Simulation summary

As measured, Pd2Si (P-62m) has a band gap of 0 eV (a metal, no gap). Pd2Si (space group P-62m) was studied in DFT (r2SCAN), where its calculated E_gap equals 0.00 eV.

FeSbO4 (space group Pnc2) was studied in hybrid DFT (HSE06), where its calculated E_gap equals 3.48 eV.

Within hybrid DFT (HSE06), TaO2Cl (space group Pnma) is found to have a calculated E_gap of 3.95 eV.

CH2B2O2 (space group I212121) was studied in DFT (PBE), where its calculated E_gap equals 4.53 eV.

Within hybrid DFT (HSE06), NaLiS (space group P4/nmm) is found to have a calculated E_gap of 4.28 eV.

spinel Lu2MgSe4 was studied in hybrid DFT (HSE06), where its calculated E_gap equals 2.29 eV.

Within r2SCAN+rVV10, GeAs4Se (space group P3m1) is found to have a calculated E_gap of 0.00 eV.

RbInSn2Te6 (space group P-31m) was studied in hybrid DFT (HSE06), where its calculated E_gap equals 0.48 eV.